First-principles data

Crystal, Symmetry, Theory, Result
Cs2GaBrF4, P4/mmm, HSE, computed minimum direct energy gap 4.14 eV
tetragonal Cs4Te2Cl3, P4/mmm, "r2SCAN+rVV10, for the best-conducting or the mean polarisation", lowest plasmon excitation energy (polarization-averaged or polarized along the best-conducting direction) 2.79 eV
tetragonal PbSrI, P4/nmm, r2SCAN+rVV10, formation energy per atom -1.2 eV/atom
tetragonal Pt3PdLi4H4, P4/mmm, r²SCAN, electrical resistivity due to phonon scattering at 300 K along the least resistive direction 2.42 μΩ cm